DFT results

Crystal, Symmetry, System, Functional, Remark, Result
trigonal SrZn2Sb2, "P-3m1, #164", -, GGA-PBEsol, -, N(E) within ~0.2 eV of EF 0.043 states/eV per atom
hexagonal MoC2, "P6222, #180", -, GGA-PBE, -, N(E) within ~0.2 eV of EF 0.372 states/eV per atom
rhombohedral CSi7, "R3m, #160", -, GGA-PBEsol, -, N(E) within ~0.2 eV of EF 0.090 states/eV per atom
cubic TcO3, "Pm-3m, #221", -, GGA-PBE, doubtful, N(E) within ~0.2 eV of EF 0.258 states/eV per atom
Pt6GaAl, P4/mmm, at 1.5 GPa, PW91, -, N(E) within ~0.2 eV of EF 0.642 states/eV per atom
tetragonal Cu2SiO4, "I-42m, #121", -, DFT-LDA, -, N(E) within ~0.2 eV of EF 0.483 states/eV per atom
orthorhombic Se, "Pbam, #55", -, r²SCAN+D3(BJ), -, N(E) within ~0.2 eV of EF 0.458 states/eV per atom
monoclinic Pt3Zn3Sn2, "Pm, #6", applied [010]–[100] shear of +1.2%, BLYP, doubtful: it relaxed to a cell whose proportions differ from the given one's by over 8%, N(E) within ~0.2 eV of EF 0.331 states/eV per atom; total energy per atom referenced to zero strain 0.391 meV per atom; shear stress τ 0.530 GPa
PtAl4, Ccce, -, r²SCAN, -, N(E) within ~0.2 eV of EF 0.358 states/eV per atom
orthorhombic Nb4CN3, "Cmmm, #65", -, vdW-DF, -, N(E) within ~0.2 eV of EF 0.432 states/eV per atom
orthorhombic TaMoCSn, "Pmm2, #25", same cell size and shape as GeMoCSn, DFT-LDA, -, N(E) within ~0.2 eV of EF 0.891 states/eV per atom; mean Fermi speed 2.939 10⁵ m/s
orthorhombic Mg3AsBi, "Cmme, #67", at 4 GPa, r²SCAN+D3(BJ), -, N(E) within ~0.2 eV of EF 0.211 states/eV per atom
rhombohedral ScIn3B3, "R3m, #160", under biaxial strain of +4.5% in the (0001) plane, GGA-PBEsol, -, N(E) within ~0.2 eV of EF 0.384 states/eV per atom; total energy per atom referenced to zero strain 24.76 meV per atom; ⟨σ∥⟩ (tension positive) 4.035 GPa
monoclinic Ni3Sn4, "C2/m, #12", at 1.5 GPa, DFT-LDA, -, N(E) within ~0.2 eV of EF 0.390 states/eV per atom
trigonal Ta2B, "P-3m1, #164", same cell size and shape as Ta2C, r²SCAN, -, N(E) within ~0.2 eV of EF 0.592 states/eV per atom; mean Fermi speed 4.556 10⁵ m/s
trigonal AuBiS2, "P3m1, #156", -, revPBE+D3(BJ), -, N(E) within ~0.2 eV of EF 0.282 states/eV per atom; mean Fermi speed 5.014 10⁵ m/s
orthorhombic TiNbCu4, "Amm2, #38", under biaxial strain of +1% in the (001) plane, GGA-PBEsol, -, N(E) within ~0.2 eV of EF 0.640 states/eV per atom; total energy per atom referenced to zero strain 1.466 meV per atom; ⟨σ∥⟩ (tension positive) 1.904 GPa
η-AuSn4, "Ccce, #68", -, r²SCAN+rVV10, -, N(E) within ~0.2 eV of EF 0.412 states/eV per atom
cubic LaIn3, "Pm-3m, #221", -, SCAN, -, N(E) within ~0.2 eV of EF 0.491 states/eV per atom; mean Fermi speed 6.445 10⁵ m/s
tetragonal La2RuAlO6, "I4/m, #87", under biaxial strain of +1.5% in the (001) plane, GGA-PBEsol, -, N(E) within ~0.2 eV of EF 0.413 states/eV per atom; spin polarisation near the Fermi level -83.23 %; maximum local spin moment 0.707 μB; total energy per atom referenced to zero strain 5.063 meV per atom; ⟨σ∥⟩ (tension positive) 4.728 GPa
D022 MoAl3, -, -, GGA-PBEsol, -, N(E) within ~0.2 eV of EF 0.758 states/eV per atom; mean Fermi speed 3.122 10⁵ m/s; single-crystal elastic constant C11 165.8 GPa; single-crystal elastic constant C12 189.2 GPa; single-crystal elastic constant C13 84.34 GPa; single-crystal elastic constant C33 268.9 GPa
orthorhombic CoAg, "Cmmm, #65", -, WC, -, N(E) within ~0.2 eV of EF 1.112 states/eV per atom; mean Fermi speed 3.245 10⁵ m/s; spin polarisation near the Fermi level -73.99 %; maximum local spin moment 1.858 μB
trigonal TaSnS2Se2, "P3m1, #156", under biaxial strain of -0.8% in the (0001) plane, PBE+D3(BJ), -, N(E) within ~0.2 eV of EF 0.324 states/eV per atom; ⟨σ∥⟩ (tension positive) -1.276 GPa
Ta6FeNi, Pm-3, -, GGA-PBEsol, -, N(E) within ~0.2 eV of EF 0.732 states/eV per atom
hexagonal Ta2Nb3C5, "P-6m2, #187", -, vdW-DF-cx, -, N(E) within ~0.2 eV of EF 0.792 states/eV per atom
orthorhombic Ta2NbGe6, "C222, #21", +3% biaxial (010) strain at constant perpendicular cell length, WC, -, N(E) within ~0.2 eV of EF 0.403 states/eV per atom
trigonal NaLiNbO2, "P3m1, #156", -, LDA (VWN), -, N(E) within ~0.2 eV of EF 0.341 states/eV per atom
tetragonal Pd2Co3, "I4/mmm, #139", -, r²SCAN, -, N(E) within ~0.2 eV of EF 0.795 states/eV per atom; spin polarisation near the Fermi level -62.23 %; maximum local spin moment 2.090 μB
trigonal NbMoN2, "P-3m1, #164", -, r²SCAN, -, N(E) within ~0.2 eV of EF 0.392 states/eV per atom; mean Fermi speed 6.035 10⁵ m/s
rhombohedral Zr2CN, "R-3m, #166", "-2.25% strain along [11-20], no Poisson relaxation", DFT-LDA, -, N(E) within ~0.2 eV of EF 0.248 states/eV per atom; mean Fermi speed 8.311 10⁵ m/s
orthorhombic MnCoPtNi, "Pmmm, #47", -, DFT-LDA, -, N(E) within ~0.2 eV of EF 1.267 states/eV per atom; spin polarisation near the Fermi level 16.79 %; maximum local spin moment 3.101 μB
AuCu3-type YIn3, "Pm-3m, #221", -, GGA-PBE, -, N(E) within ~0.2 eV of EF 0.464 states/eV per atom; polycrystalline shear modulus in the Voigt-Reuss-Hill approximation 25.18 GPa; VRH-averaged elastic modulus E 65.38 GPa; single-crystal elastic constant C11 85.21 GPa; single-crystal elastic constant C12 38.32 GPa; single-crystal elastic constant C44 26.41 GPa